Lu6UO12 (R-3, #148) by r2SCAN shifted to the HSE06 gap => refractive index in the long-wavelength limit 2.00, electronic contribution to the dielectric constant 4.00, real part of the complex refractive index at 589 nm 2.04, long-wavelength refractive-index anisotropy 0.042, double refraction for 589 nm light 0.044, Abbe value 38
HfGe (Pnma, #62) by r2SCAN => avg. Bader charge (Hf) 1.40 e, avg. Bader charge (Ge) -1.40 e
Cs2H2Te (C2/c) by r2SCAN with spin–orbit coupling => energy separation of the spin-split valence bands 0.00 meV, α (VB spin splitting) 0.00 eV Å, conduction-band spin splitting Δ_c 0.00 meV, SOC-induced spin-splitting parameter α (conduction band) 0.00 eV Å
Fe4(PO4)3 (Cc, #9) by r2SCAN+U => G 45.2 GPa, Young's modulus E 121 GPa, Poisson's ratio 0.34, mass per unit volume 3.75 g/cm³, bulk modulus B 121 GPa, universal anisotropy 0.39